Calculated properties

formula, system, functional, remark, piezoelectric modulus e33 [C/m2], piezoelectric modulus e31 [C/m2], piezoelectric modulus e32 [C/m2], piezoelectric modulus e15 [C/m2], piezoelectric modulus e24 [C/m2]
"polar orthorhombic (Pca21) Hf0.5Zr0.5O2 with La on 6.25% of the cation sites, Gd on 6.25% of the cation sites and compensating vacancies on 3.12% of the O sites", "stress-free, one quasi-random Hf14Zr14La2Gd2O62 cell, single domain, axis 1 the long one and 3 along the polarization as counted from fluorite", DFT-LDA, not checked against measurements, -1.14, -0.21, -0.98, 0.22, 0.81